Simulation summary

We ran optPBE-vdW on a magnesium substitutional on copper in Sr2CuO3 (Immm, No. 71) (1 of 5 replaced) and found that its D(E) averaged from about 0.4 eV below to about 0.4 eV above EF is 0.133 states/eV per atom.

We ran r2SCAN on a neutral bismuth monovacancy in Pd5BiSe (P4/mmm, No. 123) (28 atoms per supercell) and found that its average outward relaxation of the first-neighbor shell around the defect is -0.073 Å and its largest displacement of a host atom is 0.080 Å.

When the (010) surface of Sc2VC2 (C2/c, No. 15) (d_slab = 19.3 Å) is calculated with PBEsol, the D(E) averaged from about 0.2 eV below to about 0.2 eV above EF is 0.669 states/eV per atom.

We ran HISS on a (0001)-oriented film of MgAg3 (roughly 7 Å in thickness, outermost Ag sites occupied by Cu) and found that its calculated energy band gap is 0.00 eV.

We ran r2SCAN on SiGeC2 (Pmn21, No. 31) and found that its ρ is 4.458 g/cm3, its average nearest-neighbor distance is 1.899 Å, its lattice parameter a is 3.149 Å, its b-axis length is 5.442 Å, its unit-cell edge length c is 5.423 Å and its average distance from Si to its 4 nearest neighbors is 1.903 Å.

We ran PBEsol on the (001) surface of KMnO4 (Pnma, No. 62) (d_slab = 11.1 Å) and found that its electron affinity χ is 5.60 eV.

We ran LDA on Cs3InBr4 (I4/mmm, No. 139) and found that its compression modulus is 23 GPa.

We ran HSE06 on a neutral zinc monovacancy in BeZnTe2 (P-4m2, No. 115) (32 atoms per supercell) (remark: doubtful: a hybrid seldom loses a moment, so this one has probably kept a false state from its start) and found that its calculated widest band gap in the vicinity of the Fermi level is 2.374 eV, its calculated gap between the highest occupied and lowest unoccupied levels is 0.000 eV, its net spin magnetic moment per cell is 0.000 μ_B and its max. atomic spin moment ms is 0.000 μ_B.

We ran r2SCAN+D3(BJ) on a vanadium substitutional on titanium in TiNb2Ga4 (I4/mmm, No. 139) (1 of 4 replaced) and found that its D(E) averaged from about 0.4 eV below to about 0.4 eV above EF is 0.395 states/eV per atom, its spin polarisation in the vicinity of the Fermi level is 8.09 %, its net spin magnetic moment per cell is 1.451 μ_B and its max. atomic spin moment ms is 2.338 μ_B.

When a neutral In vacancy in InNiSb (F-43m) (24-atom cell) is calculated with r2SCAN (remark: doubtful), the D(E) averaged from about 0.4 eV below to about 0.4 eV above EF is 0.395 states/eV per atom.

When the (10-10) surface of ZrNi3Ge2 (P63/mmc, No. 194) (d_slab = 6.8 Å) is calculated with PBEsol, the surface energy per unit area is 2.04 J/m2.

When a palladium substitutional on magnesium in antifluorite Mg2C (dopant: Pd, 6.25%) is calculated with PBEsol (remark: doubtful), the net spin magnetic moment per cell is 0.248 μ_B and the max. atomic spin moment ms is 0.052 μ_B.

We ran HSE06 on a neutral barium monovacancy (12-fold site) in Ba3Rh2O7 (I4/mmm, No. 139) (24-atom cell, chemical potentials of the pure elements) (remark: doubtful: it includes the strain energy of another functional's geometry) and found that its E_form is 7.90 eV.

When the (0001) surface of Pd (R-3m, No. 166) (d_slab = 6.8 Å) is calculated with MS1, the D(E) averaged from about 0.2 eV below to about 0.2 eV above EF is 1.938 states/eV per atom.

We ran MACE-MPA-0 (machine-learned potential) on Cd substituting for Al (next to 1 Al and 3 Te) in GaAl2Te3 (C2/m) (1 in 12) (remark: doubtful: it includes the strain energy of another functional's geometry) and found that its substitution energy is 0.37 eV.

We ran r2SCAN on ScYAsSb (R3m) and found that its D(E) averaged from about 0.4 eV below to about 0.4 eV above EF is 0.144 states/eV per atom.

We ran HSE06 on the (100) surface of α-Mg2C3 (d_slab = 7.9 Å) and found that its electron affinity χ is 3.55 eV.

When a neutral interstitial copper atom in Ba4Au2AsP (P2/m, No. 10) (32 atoms per supercell) is calculated with BEEF-vdW, the calculated widest band gap in the vicinity of the Fermi level is 0.495 eV and the calculated gap between the highest occupied and lowest unoccupied levels is 0.000 eV.

When neutral sulfur on the tellurium site in Cu2STe (I-42d, No. 122) (32 atoms per supercell) is calculated with r2SCAN, the average outward relaxation of the first-neighbor shell around the defect is -0.275 Å and the largest displacement of a host atom is 0.277 Å.

We ran r2SCAN on Hf3Zr2TiAg6 (Cmm2, No. 35) and found that its compression modulus is 122 GPa.

We ran r2SCAN on a neutral gold monovacancy (site 1 of 3) in CaAu6Zn6 (C2/m, No. 12) (26 atoms per supercell) and found that its D(E) averaged from about 0.4 eV below to about 0.4 eV above EF is 0.298 states/eV per atom.

When KLi2Sb (Pmmn) is calculated with HISS+SOC, the calculated lowest direct bandgap is 1.671 eV and the hole effective mass (harmonic mean over directions) is 0.385 mₑ.

We ran MS0 on a neutral interstitial boron atom in TaTi2C2Si (P-3m1, No. 164) (48-atom cell, chemical potentials of the pure elements) (remark: doubtful: it includes the strain energy of another functional's geometry) and found that its E_form is 1.14 eV.

We ran r2SCAN on neutral indium on the hafnium site in MgIn2HfO6 (R3, No. 146) (40 atoms per supercell) and found that its net spin magnetic moment per cell is 1 μ_B and its max. atomic spin moment ms is 0.128 μ_B.

When a tin substitutional on aluminum (13-fold site) in IrAl2 (P31m, No. 157) (1 of 36 replaced) is calculated with HISS, the D(E) averaged from about 0.4 eV below to about 0.4 eV above EF is 0.167 states/eV per atom.

We ran rev-vdW-DF2+U on zircon-type HoVO4 and found that its magnetization M is 0.67 μB/atom.

We ran rVV10 on a rhodium substitutional on antimony (site 1 of 3) in δ-Sb2Te (1 of 24 replaced) and found that its D(E) averaged from about 0.4 eV below to about 0.4 eV above EF is 0.324 states/eV per atom.

We ran r2SCAN on Al2Te5 (I4/m, No. 87) (remark: doubtful) and found that its hole effective mass (harmonic mean over directions) is 0.508 mₑ.

We ran HSE12s on a neutral Si vacancy (6-fold site) in Ni2Si3 (P63/mmc) (40-atom cell) and found that its D(E) averaged from about 0.4 eV below to about 0.4 eV above EF is 0.267 states/eV per atom.

We ran r2SCAN on the (110) surface of CoNi5 (P4/mmm) (3.5 Å film) and found that its electron work function is 4.93 eV.

When Ca2Pt4Al3Si (P-4m2, No. 115) is calculated with r2SCAN+D3(BJ)-ATM, the D(E) averaged from about 0.4 eV below to about 0.4 eV above EF is 0.446 states/eV per atom.

When the (100) surface of Rb2MgCl2Br2 (I4/mmm, No. 139) (d_slab = 5.0 Å) is calculated with PBEsol, the surface energy per unit area is 0.18 J/m2.